- AlFeMnTi in F-43m, No. 216: DFT-PBEsol net magnetization 0.49 μB per atom